{"formula": "FePtNi6", "sg": "Fm-3m", "xc": "PBEsol", "energy of mixing from PtNi3 and FeNi3 in the Pm-3m structure [meV/atom]": 13.33, "Poisson's ratio (Hill average)": 0.302, "longitudinal speed of sound in a polycrystal [km/s]": 5.777, "transverse speed of sound in a polycrystal [km/s]": 3.075, "elastic Debye temperature [K]": 457.2}